r2SCAN meta-GGA run on Sn4ZnPt5Pd4Sc5(11-23) surface (R3m) finished: surface energy σ = 1.3 J m⁻²